PBEsol run on β-tin in I41/amd finished: lowest q = 0 optical phonon frequency ν_opt (minus sign if imaginary) = 42.55 1/cm
PBE0@PBE run on K2SbNbO6 in Pm finished: calculated electronic band gap = 3.20 eV
PBE+D3(BJ) run on Pd3P2S8 (palladium thiophosphate) in P-3m1, under biaxial strain of -1% in the (0001) plane finished: εs = 8.3
MACE-MPA-0+D3(BJ) (machine-learned potential) run on MnGa2O4 (manganese gallate) in Fd-3m (remark: without LO-TO splitting) finished: highest Γ-point phonon frequency = 667 1/cm
SevenNet-l3i5 (machine-learned potential) run on MgCo6Si4Ge2 in P3m1, under biaxial strain of -2% in the (0001) plane finished: strain-induced change in total energy = 10.62 meV/atom, half-trace of the in-plane stress tensor (compression negative) = -7.147 GPa
PBE run on Ti2NbTa2C5 in R3m, +1% biaxial strain in the (10-10) plane finished: a-axis lattice constant = 3.129 Å, unit-cell edge length c = 38.65 Å, mass per unit volume = 9.212 g/cm3, average nearest-neighbour interatomic distance = 2.208 Å, shortest Ti–neighbor distance in the first coordination shell = 2.182 Å, largest Ti–ligand distance in the first coordination shell = 2.229 Å
PBE run on LuTaO4 (lutetium tantalate) in P-4m2 finished: mass per unit volume = 10.18 g/cm3, a-axis lattice constant = 3.565 Å [lab value: LuTaO4 (phase not stated): density = 9.75 g/cm³]
r2SCAN+D3(BJ) run on B1 zinc oxide finished: calculated minimum direct band gap = 3.129 eV [lab value: ZnO (P63mc): band gap = 3.44 eV (0 K)]